Calculated properties

LuOsB2 (space group Pnma) by r²SCAN => net spin moment 0.00 μB/atom